Calculations on gaseous NHCl2 (name: dichloroamine) with ωB97X-D3(BJ) yield a Hirshfeld atomic charge of N of -0.13 e, a Hirshfeld atomic charge of H of 0.14 e and a Hirshfeld partial charge on each chlorine atom of -0.01 e. With ωB97X-D3(BJ), we obtain for gaseous PhCN⁺ (doublet, cation of: benzonitrile) a Hirshfeld atomic charge of N of -0.06 e, a Hirshfeld charge on each C atom that bears no H of 0.13 e, a minimum Hirshfeld charge on a single CH group of 0.13 e, a most positive Hirshfeld charge on a single CH group of 0.23 e, a spin population (Hirshfeld) of the nitrogen atom of 0.25 and a lowest Hirshfeld spin population on one C atom that bears no H of -0.03. With ωB97X-D3(BJ), we obtain for gaseous BrNO⁻ (doublet, in loosely held pieces, anion of: nitrosyl bromide) a Hirshfeld atomic charge of N of -0.04 e, a Hirshfeld atomic charge of O of -0.09 e, a Hirshfeld atomic charge of Br of -0.87 e, a spin population (Hirshfeld) of the nitrogen atom of 0.65, a spin population (Hirshfeld) of the oxygen atom of 0.35 and a spin population (Hirshfeld) of the bromine atom of 0.00.